Calculated properties

AlInPSb (Pmm2) by GGA-PBE → mass density 4.430 g cm⁻³, average nearest-neighbour interatomic distance 2.550 Å, a-axis length 4.247 Å, unit cell dimension b 13.15 Å, lattice parameter c 5.930 Å, mean interatomic distance between antimony and its 4 nearest neighbouring atoms 2.780 Å
Al₆PN₂As₃ (P31m) by r²SCAN → mass density 3.526 g cm⁻³, average nearest-neighbour interatomic distance 2.122 Å, a-axis length 6.338 Å, lattice parameter c 6.033 Å, mean interatomic distance between phosphorus and its 4 nearest neighbouring atoms 2.455 Å, mean interatomic distance between nitrogen and its 4 nearest neighbouring atoms 2.009 Å
Sn7PbS2Se2Te4 (P1) by GGA-PBEsol → mass density 6.531 g cm⁻³, average nearest-neighbour interatomic distance 2.950 Å, a-axis length 7.425 Å, unit cell dimension b 8.616 Å, lattice parameter c 8.621 Å, mean interatomic distance between lead and its 6 nearest neighbouring atoms 3.092 Å
Bi₂Sr₂Cs₅Sb (I4mm) by GGA-PBE → mass density 4.402 g cm⁻³, average nearest-neighbour interatomic distance 3.804 Å, a-axis length 6.051 Å, lattice parameter c 28.42 Å, mean interatomic distance between antimony and its 4 nearest neighbouring atoms 3.431 Å, mean interatomic distance between bismuth and its 4 nearest neighbouring atoms 3.806 Å
AlInO₃ (R3̄c) by GGA-PBE → mass density 6.112 g cm⁻³, average nearest-neighbour interatomic distance 1.965 Å, a-axis length 5.233 Å, lattice parameter c 13.05 Å, mean interatomic distance between indium and its 3 nearest neighbouring atoms 2.081 Å
ScMgB₄ (Immm) by GGA-PBE → mass density 3.153 g cm⁻³, average nearest-neighbour interatomic distance 2.017 Å, a-axis length 3.117 Å, unit cell dimension b 5.341 Å, lattice parameter c 7.118 Å, mean interatomic distance between magnesium and its 12 nearest neighbouring atoms 2.533 Å
Rh₅Pt₃ (I4/mmm) by GGA-PBEsol → mass density 16.25 g cm⁻³, average nearest-neighbour interatomic distance 2.708 Å, a-axis length 5.418 Å, lattice parameter c 7.658 Å, mean interatomic distance between rhodium and its 12 nearest neighbouring atoms 2.709 Å, mean interatomic distance between platinum and its 12 nearest neighbouring atoms 2.709 Å
Pd₄Sb₄TeSe₃ (R3) by r²SCAN → mass density 7.906 g cm⁻³, average nearest-neighbour interatomic distance 2.663 Å, a-axis length 9.129 Å, lattice parameter c 11.15 Å, mean interatomic distance between selenium and its 4 nearest neighbouring atoms 2.678 Å, mean interatomic distance between tellurium and its 4 nearest neighbouring atoms 2.732 Å
Zn4SnSiO8 (F-43m) by r²SCAN → mass density 5.986 g cm⁻³, average nearest-neighbour interatomic distance 1.876 Å, a-axis length 8.411 Å, mean interatomic distance between zinc and its 6 nearest neighbouring atoms 2.111 Å
In₃GaSc₂N₆ (C2/m) by GGA-PBEsol → mass density 7.001 g cm⁻³, average nearest-neighbour interatomic distance 2.215 Å, a-axis length 5.558 Å, unit cell dimension b 9.645 Å, lattice parameter c 5.518 Å, angle β between the conventional lattice vectors a and c 109.4 °
Fe₂As (P6̄2m) by GGA-PBE → mass density 8.213 g cm⁻³, average nearest-neighbour interatomic distance 2.370 Å, a-axis length 6.064 Å, lattice parameter c 3.555 Å, mean interatomic distance between arsenic and its 9 nearest neighbouring atoms 2.445 Å
beta-quartz GeO₂ by r²SCAN → mass density 3.527 g cm⁻³, average nearest-neighbour interatomic distance 1.731 Å, a-axis length 5.373 Å, lattice parameter c 5.910 Å, mean interatomic distance between germanium and its 4 nearest neighbouring atoms 1.731 Å; vs experimental value: GeO2 (amorphous): density = 3.62 g/cm³
NbTaO₅ (C2/m) by GGA-PBEsol → mass density 6.100 g cm⁻³, average nearest-neighbour interatomic distance 1.926 Å, a-axis length 7.672 Å, unit cell dimension b 7.713 Å, lattice parameter c 6.799 Å, angle β between the conventional lattice vectors a and c 106.7 °
Al₃GaSb₃As (Pm) by r²SCAN → mass density 4.437 g cm⁻³, average nearest-neighbour interatomic distance 2.571 Å, a-axis length 7.025 Å, unit cell dimension b 4.263 Å, lattice parameter c 7.384 Å, angle β between the conventional lattice vectors a and c 90.01 °
Na₄K₄SiGe₃As₈ (C2) by GGA-PBE → mass density 3.139 g cm⁻³, average nearest-neighbour interatomic distance 2.774 Å, a-axis length 9.428 Å, unit cell dimension b 12.93 Å, lattice parameter c 9.497 Å, angle β between the conventional lattice vectors a and c 91.64 °
LiCs₂SbI₆ (Amm2) by GGA-PBE → mass density 4.090 g cm⁻³, average nearest-neighbour interatomic distance 3.152 Å, a-axis length 12.82 Å, unit cell dimension b 8.502 Å, lattice parameter c 8.607 Å, avg. NN distance (I) 2.964 Å
W₂AlAgO₈ (P2/c) by r²SCAN → mass density 7.572 g cm⁻³, average nearest-neighbour interatomic distance 1.870 Å, a-axis length 10.00 Å, unit cell dimension b 5.654 Å, lattice parameter c 4.892 Å, angle β between the conventional lattice vectors a and c 90.14 °
Pt3AuBi2Sn2 (P3m1) by GGA-PBE → mass density 12.94 g cm⁻³, average nearest-neighbour interatomic distance 2.789 Å, a-axis length 4.368 Å, lattice parameter c 11.17 Å, mean interatomic distance between platinum and its 8 nearest neighbouring atoms 2.838 Å, mean interatomic distance between gold and its 8 nearest neighbouring atoms 2.930 Å
Ti₅NiBPbSi (Pm) by GGA-PBEsol → mass density 6.780 g cm⁻³, average nearest-neighbour interatomic distance 2.422 Å, a-axis length 6.690 Å, unit cell dimension b 3.389 Å, lattice parameter c 6.703 Å, angle β between the conventional lattice vectors a and c 118.7 °
NaLiTaNbS6 (R3) by GGA-PBE → mass density 3.956 g cm⁻³, average nearest-neighbour interatomic distance 2.388 Å, a-axis length 6.522 Å, lattice parameter c 16.96 Å, mean interatomic distance between lithium and its 6 nearest neighbouring atoms 2.647 Å, mean interatomic distance between sodium and its 6 nearest neighbouring atoms 2.835 Å
ScGaN2 (C2/m) by GGA-PBE → mass density 5.511 g cm⁻³, average nearest-neighbour interatomic distance 2.155 Å, a-axis length 10.33 Å, unit cell dimension b 3.120 Å, lattice parameter c 5.401 Å, angle β between the conventional lattice vectors a and c 98.89 °
LiNa₂N₃O₆ (Imm2) by GGA-PBEsol → mass density 2.166 g cm⁻³, average nearest-neighbour interatomic distance 1.540 Å, a-axis length 5.272 Å, unit cell dimension b 10.27 Å, lattice parameter c 5.407 Å, mean interatomic distance between sodium and its 7 nearest neighbouring atoms 2.452 Å
MgO (F-43m) by GGA-PBE → mass density 2.728 g cm⁻³, average nearest-neighbour interatomic distance 1.997 Å, mean interatomic distance between magnesium and its 4 nearest neighbouring atoms 1.997 Å; vs experimental value: MgO (Fm-3m): density = 3.579 g/cm³ (single crystal, 298 K)
Ta₂ScYO₈ (P2) by GGA-PBEsol → mass density 7.170 g cm⁻³, average nearest-neighbour interatomic distance 1.964 Å, a-axis length 4.958 Å, unit cell dimension b 5.642 Å, lattice parameter c 5.173 Å, angle β between the conventional lattice vectors a and c 93.47 °
Al3FeCo (Cm) by GGA-PBE → mass density 5.064 g cm⁻³, average nearest-neighbour interatomic distance 2.472 Å, mean interatomic distance between iron and its 8 nearest neighbouring atoms 2.534 Å, mean interatomic distance between aluminum and its 8 nearest neighbouring atoms 2.572 Å
In₃AlN₄ (Pm3̄m) by GGA-PBEsol → mass density 7.623 g cm⁻³, average nearest-neighbour interatomic distance 2.266 Å, a-axis length 4.533 Å, mean interatomic distance between aluminum and its 6 nearest neighbouring atoms 2.266 Å, mean interatomic distance between indium and its 6 nearest neighbouring atoms 2.266 Å
GaSc₂YN₄ (P1) by r²SCAN → mass density 5.297 g cm⁻³, average nearest-neighbour interatomic distance 2.164 Å, mean interatomic distance between gallium and its 5 nearest neighbouring atoms 2.161 Å
Ca3Ag3Sb2As (P-62m) by GGA-PBEsol → mass density 6.145 g cm⁻³, average nearest-neighbour interatomic distance 2.869 Å, a-axis length 7.320 Å, lattice parameter c 4.438 Å, mean interatomic distance between antimony and its 9 nearest neighbouring atoms 3.047 Å
TiZr₂Si₃O₁₂ (P2) by GGA-PBE → mass density 2.836 g cm⁻³, average nearest-neighbour interatomic distance 1.706 Å, a-axis length 5.648 Å, unit cell dimension b 5.776 Å, lattice parameter c 9.194 Å, angle β between the conventional lattice vectors a and c 98.56 °
Pb2MoWO8 (I-4) by GGA-PBEsol → mass density 7.710 g cm⁻³, average nearest-neighbour interatomic distance 1.923 Å, a-axis length 5.447 Å, lattice parameter c 11.94 Å, mean interatomic distance between molybdenum and its 4 nearest neighbouring atoms 1.781 Å, mean interatomic distance between tungsten and its 4 nearest neighbouring atoms 1.800 Å; vs experimental value: PbMo0.5W0.5O4 (alloy, tungstenian wulfenite (chillagite), I41/a): density = 7.5 g/cm³ (single crystal, natural mineral, specific gravity, W:Mo about 1:1)
GaScO₃ (R3c) by GGA-PBEsol → mass density 5.103 g cm⁻³, average nearest-neighbour interatomic distance 1.960 Å, a-axis length 5.166 Å, lattice parameter c 13.74 Å, mean interatomic distance between gallium and its 6 nearest neighbouring atoms 2.021 Å
AlSe (C2/m) by r2SCAN+D3(BJ) → mass density 3.350 g cm⁻³, average nearest-neighbour interatomic distance 2.450 Å, mean interatomic distance between aluminum and its 4 nearest neighbouring atoms 2.485 Å